First-principles data

## MnAg5 (Amm2)
HSE06 results
remark: not the ground state
average DOS within approximately ±0.2 eV of the Fermi level: 0.274 states/eV per atom
spin polarisation of the electronic states near the Fermi level: -11.05 %
largest atomic spin magnetic moment: 4.545 μ_B

## PdSi2 (Pnnm, orthorhombic)
OFR2 results
average DOS within approximately ±0.2 eV of the Fermi level: 0.302 states/eV per atom
energy relative to the C2/m phase: -62.56 meV/atom

## Ni2PdPtFe4 (Cmmm, orthorhombic), at a pressure of 10 GPa
HSE06 results
average DOS within approximately ±0.2 eV of the Fermi level: 0.405 states/eV per atom
spin polarisation of the electronic states near the Fermi level: -54.37 %
largest atomic spin magnetic moment: 3.250 μ_B

## Zn2CuBa (Cmcm, orthorhombic), +2% biaxial strain parallel to (100)
r2SCAN results
remark: doubtful: the average over energy may be far from the value at the Fermi level itself, and can even change the other way
average DOS within approximately ±0.2 eV of the Fermi level: 0.433 states/eV per atom

## FeCrH (Pmma, orthorhombic), +0.75% biaxial strain parallel to (100)
GAM results
average DOS within approximately ±0.2 eV of the Fermi level: 0.846 states/eV per atom
elastic strain energy: 1.034 meV/atom
average in-plane stress (σxx + σyy)/2 (tensile > 0): 4.145 GPa

## WO2 (Fm-3m, cubic)
TM results
remark: doubtful
average DOS within approximately ±0.2 eV of the Fermi level: 1.520 states/eV per atom

## GaNi3Ir4 (I4/mmm, tetragonal)
PBEsol results
average DOS within approximately ±0.2 eV of the Fermi level: 1.203 states/eV per atom

## Au3W (Pmmn, orthorhombic)
BLYP results
average DOS within approximately ±0.2 eV of the Fermi level: 1.244 states/eV per atom